Computed values

r²SCAN predicts that an O atom (bonded to 1 Ga and 3 Zn; 3.15 Å from the defect) at an O vacancy with one H 2.8 Å away (charge -1; as H on metal; the missing O was bonded to 2 Ga and 1 Zn; the metals nearest to the vacant site are Ga at 1.5 Å, Zn at 1.9 Å, Ga at 2.1 Å, Zn at 3.3 Å and Ga at 3.4 Å) in amorphous gallium zinc oxide with an atomic Ga:Zn ratio of 1:1 (remark: such values missed their lab check; a learned potential made the glass; metals trap two of the electrons) has a quadrupole coupling C_Q of ¹⁷O of -3.76 MHz and a field-gradient asymmetry η of 0.65.

r2SCAN+rVV10 predicts that the reaction InCl3(g) → InCl2* + Cl* (dissociative adsorption; InCl2 goes to the Ge rest atom and Cl to the Ge adatom) at an adatom and the nearest rest atom (bare Ge and bare Ge) on clean Ge(111)-2x2, adatom model (1.66 nm² cell) (remark: the saddle may be that of another motion) has a zero-point correction to the activation barrier (from the adsorbed state) of 0.01 eV and a zero-point correction to the transition-state energy (relative to the separated reactants) of 0.02 eV.

HISS gives a complex of Al-site Zn and a vacancy on the Al sublattice in wurtzite AlN (space group P63mc) (net spin 2 μB at charge 0 and 3 μB at charge -1) (remark: the spin is unsure; may be a broken-symmetry spin state; other motions may carry the capture; the carrier changes its orbital on the way; such barriers missed their lab check, and real ones can be far lower) a Marcus capture barrier (hole capture at charge -1) of 0.67 eV.

GGA-PBEsol gives the band of the Ga-O stretch of OH bonded to Ga (the higher in wavenumber of 2 such; one mode per cell) at the reacting site before the step O-H* + O-AlCl2* → (O)2AlCl* + HCl (earlier: AlCl3 monomer binds at O-H and loses Cl as HCl) on amorphous InGaZnO4 surface carrying 6.9 × 10¹⁴ OH/cm² (1.2 nm² cell) (remark: one small patch, and a learned potential made the glass; other bonds also changed, which the equation doesn't show) a mean length of the stretching bonds of 1.788 Å.